1. tetragonal Ca4 Ga2 O13 Sc4 (I-42m, No. 121): DFT-PBEsol average high-frequency dielectric constant 3.169, polarization-averaged long-wavelength refractive index 1.780, birefringence n∥ − n⊥ relative to the optic axis -0.004